Task: estimate the LAK on r²SCAN geometries result for the 3C polytype of SiC (F-43m) in which vanadium substitutes for 1.56% of the silicon atoms (7.6×10²⁰ dopants per cm³) (neutral dopants in a periodic supercell, lattice constants fixed at the undoped r2SCAN values, -42m site symmetry, without SOC) (remark: not checked against measurements; another form is close in energy, and other methods may prefer it).
Answer: fraction of the conduction band edge state on vanadium 6.4 % and difference in conduction band edge energy between spin channels (minority minus majority) 0.017 eV